First-principles data

* tetragonal LaMgFeAl$_{2}$ (P4/mmm, #123): DFT-r2SCAN elastic constant (C11) 190 GPa, elastic constant (C12) 1.3 GPa, elastic constant (C13) 3.2 GPa, elastic constant (C33) 172 GPa, elastic constant (C44) 29.2 GPa, elastic constant (C66) 32.6 GPa